formula & case & theory & remark & ΔE_des of the etch product [eV] \\
\hline
HfF4 surface with (100) orientation & reaction Hf(NH2)* + 3 F* → Hf vacancy + HfF3(NH2)(g) at a top Hf atom (originally bonded to 6 F), 1.52 nm² supercell & r²SCAN+rVV10 & not checked against measurements & 4.07 \\
fluorinated monoclinic ZrO2(-111), with 18.0 F per nm² & reaction Zr(CH3COO)2* + 2 F* → Zr vacancy + ZrF2(CH3COO)2(g) at a top Zr atom (originally bonded to 6 F; already out on the surface, 6.4 Å from its lattice site), in a rebuilt form of the surface, 1.33 nm² cell & rev-vdW-DF2//r²SCAN+rVV10 & not checked against measurements; the surface has many rebuilt forms, and lower ones may exist; the surface is metastable, as it has a lower form & 2.94 \\
bare α-Al2O3(0001) & reaction AlCl3(N2H4)* + 3 H* (on O) → Al vacancy holding 3 H + AlCl3(N2H4)(g) at a top Al atom (originally bonded to 3 O), 1.37 nm² cell & ωB97M-V//r²SCAN+rVV10 & not checked against measurements; a state may be metastable & 2.87 \\
(01-12) surface of α-AlF3 at its hexacoordinate site & reaction Al(hfac)3* → Al vacancy + Al(hfac)3(g) at a top Al atom (originally bonded to 6 F), 1.92 nm² supercell & r²SCAN+rVV10 & not checked against measurements; a state may be metastable & 3.86 \\